DFT results

## acetylacetone (enol) adsorbed on bare diamond(100), with symmetric dimers (2×1), 0.99 intact molecules per nm²
HSE06-D3//r²SCAN+rVV10 results
remark: the same calculation in r2SCAN+rVV10 missed its lab check; at best metastable, as a reacted form is lower in r2SCAN+rVV10
adsorption energy (negative if bound): -5.52 eV